Simulation summary

PBE0-D3(BJ)/SMD//B3LYP-D4 run on borosilicate glass B-O scission by HF₂⁻ (aqueous, cluster model B(OH)₂-OSi(OH)₃), with 2 extra explicit water molecules and 1 M etchant, via an associative route (remark: this method missed its lab check; the change with temperature is unreliable) finished: log10 of the Eyring rate per bond in s⁻¹ (80 °C, 1 mol/L of etchant) = 4.6
rev-vdW-DF2 run on hydroxylated (101) face of α-cristobalite SiO₂ with 4.9 OH nm⁻² present as single silanols, band of the O-H stretch of OH bonded to Zr (the 3rd highest in wavenumber of 3 such; one mode per cell) at the reacting site before the step Zr-O-H* + HfCl4 → Zr-O-HfCl3* + HCl (earlier: ZrCl4 binds at O-H and loses Cl as HCl, then H2O replaces the grafted group's Cl with OH, releasing HCl (three times)), 1.6 nm² supercell (remark: such values missed their lab check in r2SCAN+rVV10) finished: harmonic wavenumber = 3678 cm-1
DFT (r2SCAN) run on zinc-blende GaAs [F-43m], Te migration by the vacancy mechanism, path: the lowest for long-range travel, on As's site, paired with a vacancy of As, charge -2 finished: migration barrier = 3.22 eV
DFT (PBEsol) run on Ir(111) (clean), band of the C-H stretch of CH3 bonded to O (the 2nd highest in wavenumber of 3 such; one mode per cell) at the reacting site before the step OMe* + H* → MeOH (earlier: MeOH dissociates at a bond to H), 1.0 nm² supercell (remark: such values missed their lab check in r2SCAN+rVV10) finished: harmonic wavenumber = 2547 cm-1
RPBE on r2SCAN+rVV10 geometries run on shorted FeCAP made of (001)-oriented Pca21 HfO₂ and W(110) electrodes, 8 cation planes thick, bcc W strained to fit the film, abrupt single-domain model, polarization counted from cubic fluorite, with 1 O removed for each outermost cation at its top interface, polarized toward the top interface (remark: not checked against measurements) finished: out-of-plane electric field in the film (negative if it opposes the polarization) = -4.9 MV/cm
r2SCAN+rVV10 run on Sr-doped polar orthorhombic Hf₀.₂₅Zr₀.₇₅O₂ (Pca2₁) with Sr on 6.25% of cation sites and charge-compensating vacancies on 3.12% of O sites, zero external stress, one Zr₂₃Hf₇Sr₂O₆₂ SQS supercell, one domain, index 1 for the long axis and 3 for the polar axis, pointing along P relative to fluorite finished: clamped-ion piezoelectric constant e33 = 0.55 C/m², internal-strain part of the piezoelectric constant e33 = -2.09 C/m², clamped-ion elastic constant C33 = 405 GPa
r2SCAN-D4/SMD//B3LYP-D4 run on wet-etch reaction in which liquid water breaks the Ge-Ge bond of germanium modeled as a Ge(OH)F₂-GeH₃ cluster, in neat water with 3 additional explicit waters, associative route (remark: this method missed its lab check; in ωB97M-V/SMD it lies below a neighboring minimum, so is no barrier from that side) finished: Gibbs energy of the third transition state relative to the separated reactants (H transfer, 25 °C) = 154.1 kJ/mol
LAK on r2SCAN geometries run on amorphous Ga2O3, O atom (bonded to 4 Ga at 1.92 to 2.24 Å), defect-free, quenched sample 5 (remark: such values missed their lab check; a learned potential made the glass; the sign means little, as η is near 1) finished: quadrupole coupling C_Q of ¹⁷O = 2.52 MHz
PBEsol on r2SCAN geometries run on Pd2Si [P-62m], Fe migration by the vacancy mechanism, on Pd's site, paired with a vacancy of Pd, rich limits set by the pure elements or spontaneous vacancies, ignoring other compounds (remark: the same calculation in r2SCAN missed its lab check; a lower path may be missing; diffusion in real samples may be far faster) finished: activation energy of diffusion with equilibrium vacancies (Pd-rich) = 2.73 eV, activation energy of diffusion with equilibrium vacancies (Si-rich) = 1.58 eV
rev-vdW-DF2 run on H adatom on Cl-precovered, Si-terminated Mo₃Si(110) (8.9 Cl/nm²), 1.35 nm² surface supercell finished: shortest bond from adsorbate H to surface Mo = 1.89 Å
DFT (r2SCAN) run on amorphous oxide of Ga and Zn in the atomic ratio 5:1, O atom (bonded to 3 Ga; 3.19 Å from the defect) at an O vacancy holding one H (charge -1; as H on metal; the missing O was bonded to 3 Ga; nearest metals Ga at 1.6 Å, Ga at 1.7 Å, Ga at 2.2 Å, Ga at 3.2 Å and Ga at 3.3 Å) (remark: such values missed their lab check; a learned potential made the glass; metals trap two of the electrons) finished: quadrupole coupling C_Q of ¹⁷O = 5.58 MHz, field-gradient asymmetry η = 0.13
B3LYP-D4/C-PCM run on cleavage of the Si-C bond of SiF₃-CH₂NH₂ by water in aqueous solution, with SiF₃-CH₂NH₂ as a cluster model of a low-k film as made or after a plasma, in neat water with 3 additional explicit waters, associative route (remark: this method missed its lab check) finished: Gibbs energy rise at 25 °C (between the two points that set ωB97M-V's barrier) = 151.1 kJ/mol
HSE06 on r2SCAN geometries run on amorphous indium gallium zinc oxide with an atomic ratio of In:Ga:Zn = 1:1:2, Zn atom (bonded to 4 O; 2.59 Å from the defect) at interstitial H (charge -1; as a hydroxyl; nearest metals Zn at 2.5 Å, Zn at 2.6 Å, Ga at 2.7 Å, In at 2.9 Å and Zn at 3.0 Å) (remark: such values missed their lab check; a learned potential made the glass; metals trap two of the electrons, and in HSE06 such forms are almost never as stable as charge +1; includes a lasting rearrangement of the glass) finished: quadrupole coupling C_Q of ⁶⁷Zn = 11.9 MHz
rev-vdW-DF2 run on Pd4/MoS₂ monolayer, freestanding, with 1 in 16 top S atoms vacant, lowest-energy structure found, unreacted with the surface (remark: the same calculation in r2SCAN+rVV10 missed its lab check; each separated part has a vacancy of its own; the flat form isn't level) finished: binding energy per atom against isolated adatoms (positive if bound) = -1.17 eV, energy to detach one atom as an isolated adatom = -1.33 eV, energy to split into adsorbed clusters of 2 and 2 atoms = -1.11 eV
LAK on r2SCAN geometries run on P-4m2 phase of InAlP₂ in which magnesium substitutes for 12.5% of the aluminum atoms (1.4×10²¹ dopants per cm³), ordered alloy supercell, periodic charge-neutral doping, pristine r2SCAN lattice constants, SOC not included (remark: the same calculation in HSE06 missed its lab check) finished: optical effective mass along c (undoped host with as many holes in rigid bands) = 0.758 m_e, optical effective mass perpendicular to c (undoped host with as many holes in rigid bands) = 0.720 m_e
hybrid DFT (HSE06) run on interstitial H near the interface of orthorhombic HfO2(100) on amorphous SiO2, 2.8 Å into the amorphous SiO2 from interface 2, bonded to 1 O at charge +1, bonded to 1 Hf + 1 Si at charge -1 (remark: one site in one model; a metastable level; its depth differs with its charge; this method missed its lab check) finished: transition level above valence band of orthorhombic HfO2 (0/-1) = 2.37 eV, transition level below conduction band of orthorhombic HfO2 (0/-1) = 3.66 eV, transition level above valence band of amorphous SiO2 (0/-1) = 2.84 eV, transition level below conduction band of amorphous SiO2 (0/-1) = 4.63 eV